First-principles data

r2SCAN+rVV10 gives (cyclopentadienyl)trimethoxohafnium adsorbed on a full inhibitor layer of aniline (bound by aniline + OH* → C6H6N* + H2O; 4.2 per nm²) on OH-terminated amorphous HfO2 (6.7 OH nm⁻²) (surface cell area 1.19 nm²) (remark: one patch of a glass that a learned potential made) a minimum interatomic distance between Hf of the adsorbed molecule and H of the inhibitor layer of 3.27 Å, a precursor Hf height relative to the top of the undisturbed layer (highest heavy atom) of 1.4 Å and a Bader net charge of the adsorbate of -0.02 e.

r2SCAN+rVV10 predicts that HfCl4 adsorbed on a full inhibitor layer of (dimethylamino)trimethylsilane (bound by SiMe3(NMe2) → SiC5H14N* + H*; 2.7 per nm²) on CoSi2(111) (bare, Si-Co-Si termination) (surface cell area 1.10 nm²) has a minimum interatomic distance between Hf of the adsorbed molecule and H of the inhibitor layer of 2.90 Å, a precursor Hf height relative to the top of the undisturbed layer (highest heavy atom) of 2.3 Å and a Bader net charge of the adsorbate of 0.00 e.

r2SCAN+rVV10 gives tetrakis(dimethylamido)hafnium adsorbed on a full inhibitor layer of butanoic acid (bound by nPrCOOH → C4H7O2* + ½ H2; 6.1 per nm²) on clean Cu(111) surface (surface cell area 1.48 nm²) a minimum interatomic distance between Hf of the adsorbed molecule and H of the inhibitor layer of 3.14 Å, a precursor Hf height relative to the top of the undisturbed layer (highest heavy atom) of 3.7 Å and a Bader net charge of the adsorbate of 0.01 e.

r2SCAN+rVV10 gives HfCl4 adsorbed on a full inhibitor layer of butylsilane (bound by SiH3(nBu) → SiC4H10* + H2; 6.3 per nm²), less one molecule per cell, on clean Ru(0001) surface (surface cell area 1.57 nm²) (remark: the reference layer relaxed to a lower form) a minimum interatomic distance between Hf of the adsorbed molecule and H of the inhibitor layer of 2.94 Å, a precursor Hf height relative to the top of the undisturbed layer (highest heavy atom) of 2.5 Å and a Bader net charge of the adsorbate of 0.00 e.